Crystal; Symmetry; System; Functional; Remark; Result
KTlBa5Nb8O26; P4/mmm; -; r²SCAN; -; "⟨γ⟩_Wulff 0.21 J/m²; fractional area of the dominant set of symmetry-equivalent faces on the Wulff polyhedron 84 %; elongation of the Wulff shape 1"
weberite-type Y3TaO7; C2221; -; r²SCAN; -; "crystallographic density D_x 6.35 g/cm³; decomposition energy ΔE_d (compound minus competing phases) -12 meV per atom; cohesive energy 7.37 eV atom⁻¹"
calcium ferrite-type SrIn2O4; -; -; r²SCAN; -; "crystallographic density D_x 6.81 g/cm³; decomposition energy ΔE_d (compound minus competing phases) -65 meV per atom; cohesive energy 4.81 eV atom⁻¹"
calcium bismuth manganese oxide (CaBi2Mn3O11); Pn-3; -; SCAN; the magnetic order is undecided; total magnetic moment per atom 0.41 μB per atom
MgCuP; P-62m; -; PBEsol; -; atomic volume 14.4 Å³ per atom
LiLa4Cu3O4Se4; P-42m; -; r²SCAN; -; bulk elastic modulus 78 GPa
RbTa2N3; P-3m1; -; r²SCAN; -; bulk elastic modulus 170 GPa
MnPd4In intermetallic; Cmcm; -; r²SCAN; -; atomic volume 15.7 Å³ per atom
CuPt-type PtAg; -; -; r²SCAN; -; "crystallographic density D_x 15.70 g/cm³; decomposition energy ΔE_d (compound minus competing phases) -26 meV per atom; cohesive energy 4.34 eV atom⁻¹; N(E_F) 0.39 per eV per atom"
NbNi8InGa6 intermetallic; Pm-3m; -; r²SCAN+rVV10; -; bulk elastic modulus 176 GPa
Zr5Al6C9; R-3m; -; r²SCAN; -; bulk elastic modulus 203 GPa
NiPd3Hg2Al3 intermetallic; I4mm; -; r²SCAN; -; total magnetic moment per atom 0.00 μB per atom
LiRh4InGa4; P4/m; (210) surface; r²SCAN; on (210), nearest to Li and Rh; "dissociative adsorption barrier of gas-phase H2 (r2SCAN) 0.28 eV; activation barrier E_a for H2(ads) dissociation calculated with the r2SCAN functional 0.39 eV; transition-state (TS) energy for H2 splitting at the r2SCAN level 0.28 eV"
Ga2TiO5; Cmcm; -; the study of doping limits (r²SCAN, against HSE06's band edges); -; "n-type Fermi-level pinning position below the conduction band edge 0.64 eV; lowest Fermi level attainable by p-type doping, referenced to the VBM 2.46 eV"
titanium cobalt antimonide (Ti3Co4Sb3); Imm2; (100)-oriented surface; r²SCAN; -; surface energy 1.50 J/m²
strontium lead telluride (SrPbTe2); I41/amd; -; HSE06; -; "calculated E_g^dir 2.02 eV; calculated fundamental gap including spin–orbit effects 1.25 eV"
scandium hafnium tungsten carbide (Sc6Hf2WC8); Cm; -; r²SCAN; -; "crystallographic density D_x 6.67 g/cm³; decomposition energy ΔE_d (compound minus competing phases) 46 meV per atom; cohesive energy 6.91 eV atom⁻¹; N(E_F) 0.15 per eV per atom"
Li3InV2O8; R3; -; r²SCAN; -; calculated electronic band gap 3.60 eV
calcium yttrium oxide (CaY2O4); Fd-3m; -; r²SCAN; -; "energy of the self-trapped hole level above the valence band maximum 1.36 eV; self-trapped hole (STH) binding energy 0.48 eV"
LiMgScTeO6; R3; -; r²SCAN; -; "crystallographic density D_x 4.56 g/cm³; decomposition energy ΔE_d (compound minus competing phases) 39 meV per atom; cohesive energy 5.06 eV atom⁻¹"
Ni(HCO3)2; P21/c; -; r²SCAN+U; -; "maximum local magnetic moment 1.72 μ_B; magnetization 0.00 T; energy of the lowest non-ferromagnetic order relative to the ferromagnetic state -1 meV per magnetic atom"
magnesium hafnium nitride (Mg6Hf9N16); P-42m; -; HSE06; -; atomic volume 11.6 Å³ per atom
NiPt3 intermetallic; P-1; -; r²SCAN; -; formation energy from the elements -0.10 eV atom⁻¹
MoO(AsO4); P4/n; -; r²SCAN+U; -; "modulus of rigidity (G) 41 GPa; Young's modulus E 97 GPa"